Computed values

Task: estimate the ωB97M-V//ωB97X-D3(BJ) result for the gas-phase formation of SiBr(CH3)3 and H2 from SiH(CH3)3 and HBr by protonolysis.
Answer: Eckart tunneling factor at the highest transition state (100 °C) 1.2, Eckart tunneling factor at the highest transition state (200 °C) 1.1, Eckart tunneling factor at the highest transition state (300 °C) 1.1 and Eckart tunneling factor at the highest transition state (400 °C) 1.1

Task: estimate the r²SCAN+rVV10 result for MoO2Cl2 adsorbed on bare tetragonal SrTiO3(001), SrO-ended (coverage 0.83 per nm², intact) (remark: the real surface's reconstruction is left out).
Answer: deformation energy of the surface 1.46 eV, deformation energy of the adsorbate 4.04 eV, interaction energy of the deformed adsorbate and surface -9.37 eV, nonlocal dispersion term of the adsorption energy -0.36 eV, zero-point energy change on adsorption 0.03 eV and highest harmonic wavenumber of the adsorbate 929 cm-1

Q: What does RPBE//rev-vdW-DF2 give for RhCl(CO) adsorbed on Rh(100) (remark: the same calculation in rev-vdW-DF2 missed its lab check)?
A: The formation energy (against Rh(s), CH4(g), H2O(g), HCl(g) and H2(g)) is 0.74 eV.

Task: estimate the HISS result for interstitial H near the interface of SiO2 on relaxed Si0.25Ge0.75(001) (0.4 Å into the Si0.25Ge0.75 from interface 1, bonded to 2 Si at charge +1, bonded to 1 Si at charge -1) (remark: one site in one model; its rebonding leaves an atom further out short of a bond; the same calculation in HSE06 missed its lab check).
Answer: transition level above valence band of Si0.25Ge0.75 (+1/-1) 0.71 eV

Task: estimate the r²SCAN on r²SCAN+rVV10 geometries result for a surface Cu atom (bonded to 9 Cu, and to C of the adsorbate; 0.1 Å above the adsorbate-free surface's top heavy atom; one of 3 alike) beside the adsorbed product of the step W(CO)6 → W(CO)5* + CO* on pristine Cu(111) (adsorbed at an areal density of 1.14/nm²) (remark: the product may have lower forms).
Answer: Bader charge of Cu (ground state) 0.10 e and Bader charge of Cu (with the core hole, counting its charge) 0.57 e

Q: What does r²SCAN+rVV10 on rescaled rev-vdW-DF2 geometries give for Nb in place of one Co atom 0.2 Å below the Al/Co-terminated CoAl(110) surface (remark: the same calculation in rev-vdW-DF2 missed its lab check on pure metals; the slab may have a lower magnetic state)?
A: The substitution energy (Nb taken from solid Nb, Co returned to ferromagnetic solid Co) is 1.12 eV and the segregation energy (from the like site 4.1 Å deep, negative if this site is favored) is -1.92 eV.

Task: estimate the binary-encounter-Bethe (BEB) theory on G0W0 levels//ωB97X-D3(BJ) result for gaseous InMe(NCO) (name: (isocyanato)(methyl)indium) (remark: this method missed its lab check).
Answer: peak total electron-impact ionization cross section 12.5 Å²

Q: What does r²SCAN+rVV10 give for the reaction Zn(C2H5)2(g) + H* → ZnC2H5* + C2H6(g) (exchange with a surface group; the molecule's C atom bonds to the surface group's H atom, and the rest of the molecule stays on the surface) at a surface N atom on AlN (000-1) surface, H-covered (H on 75% of the outermost-layer atoms, 1.00 nm² cell)?
A: The zero-point correction to the activation barrier (from the adsorbed state) is -0.11 eV, the zero-point correction to the transition-state energy (relative to the separated reactants) is -0.11 eV, the zero-point correction to the adsorption energy before reaction is 0.00 eV and the zero-point correction to the reaction energy (from the separated reactants to the separated products) is 0.00 eV.

Task: estimate the HSE06 result for the F_O–N_O center in orthorhombic HfO2 (hafnium oxide) (Pca21) (charge -1, spin 1/2, on the O site with 3 Hf at a mean 2.10 Å and the O site with 4 Hf at a mean 2.18 Å, about C1 symmetry, nucleus: O with 3 Hf at 2.03 to 2.15 Å, 2.15 Å from the atom with the most spin) (remark: this charge is never the stable one; the electron may be partly the host's own).
Answer: isotropic ¹⁷O hyperfine coupling a -15.2 MHz, axial ¹⁷O hyperfine coupling b (A∥ = a + 2b) -5.39 MHz, quadrupole coupling eQVzz/h of ¹⁷O 2.16 MHz, field-gradient asymmetry η 0.35, net spin on the atom (in its Voronoi cell) 0.072 electrons and net s spin on the atom (in its PAW sphere) 0.002 electrons

Task: estimate the r²SCAN result for Ni on the Al site at the Σ5 (310)[001] symmetric tilt grain boundary of L1_2 Al3Sc (0.95 solute atoms/nm²).
Answer: shortest Ni-Al distance 2.42 Å and expansion normal to the boundary, relative to the clean one -0.07 Å

Task: estimate the r²SCAN+rVV10 result for a Cl atom (in Cl2Si; bonded to Si; one of 2 alike) of reacted SiCl4 (split into Cl2Si (on N) and 2 × Cl (on Si)) on clean (10-10) surface of β-Si3N4 (adsorbed at an areal density of 0.76/nm²) (remark: other products may be lower).
Answer: bond length Cl-Si 2.05 Å and height above the adsorbate-free surface's top heavy atom 2.3 Å

Q: What does optB88-vdW//rev-vdW-DF2 give for SiH3SiH2 adsorbed on Si-terminated IrSi(011) (b < a < c) precovered with 5.1 F nm⁻² (surface cell area 1.57 nm²) (remark: the same calculation in rev-vdW-DF2 missed its lab check on clean surfaces; a bond is so stretched that an adsorbate may be little more than its pieces; an adsorbate has partly split)?
A: The change in adsorption energy from the clean surface (positive if weaker) is 0.19 eV.

Task: estimate the HSE06 on r²SCAN geometries result for F-43m GaP with [Si_P] = 1.5×10²¹ cm⁻³ (6.25% of P sites) (neutral dopants on a regular lattice, r2SCAN cell of the dopant-free crystal, SOC off) (remark: this method missed its lab check).
Answer: calculated change in the band gap (undoped host with as many holes in jellium) 0.012 eV, optical effective mass (undoped host with as many holes in jellium) 0.475 m_e and unscreened plasma energy (undoped host with as many holes in jellium) 2.12 eV

Task: estimate the HSE06-D3(BJ)//r²SCAN+rVV10 result for the etch step (*GeH)(*Si)2Si(OH) + H2O(g) + H2O(g) → (*GeH)(*Si)Si(OH)2 + *SiH + H2O(g) (H2O breaking the Si-Si back bond, with a second H2O as the proton's relay) on dimerized Si0.5Ge0.5(100)-(2×1) with all dimer atoms singly capped by hydrogen (reacting Si initially bonded to O (1.66 Å), Si (2.35 Å), Si (2.36 Å) and Ge (2.47 Å), breaking the 2.36 Å bond, cell area 1.22 nm²) (remark: r2SCAN+rVV10 missed its lab check on barriers; one random arrangement of the alloy).
Answer: activation barrier (from the adsorbed state) 1.65 eV, transition-state energy (relative to the separated reactants) 0.75 eV and reverse barrier (from the adsorbed products) 1.43 eV

Q: What does HSE06 give for the Na_Zn–S_O center in zincite (zinc oxide) (charge 0, spin 1/2, about C3v symmetry, nucleus: Na with 4 O at 2.13 to 2.54 Å and 1 S at 2.60 Å, part of the defect, 2.6 Å from the atom with the most spin) (remark: this charge is never the stable one; the isotropic part lacks core polarization)?
A: The principal ²³Na hyperfine value (smallest in size) is -0.37 MHz, the principal ²³Na hyperfine value (middle in size) is -14.7 MHz and the principal ²³Na hyperfine value (largest in size) is -14.7 MHz.

Task: estimate the LDA result for antipolar Pbca-HfO2 with 6.25% of the host cations replaced by strontium and 3.12% of the oxygen sites left vacant to compensate (lattice-matched to the polar phase's (001) plane under 0% biaxial strain, own minimum-energy orientation, cation disorder from a single Hf30Sr2O62 SQS) (remark: not checked against measurements).
Answer: energy relative to the polar Pca21 film -27.8 meV per formula unit